compound; case; method; length of the F–La bond formed in the reaction, in the product geometry [Å]; length of the S–O bond formed in the reaction, in the product geometry [Å]
bare hexagonal La2O3(0001); ligand transfer O* + SF4 → O-SF3* + F*, which hands F to a top La atom (originally bonded to 6 O), 1.20 nm² cell; r2SCAN+rVV10; 2.48; 1.59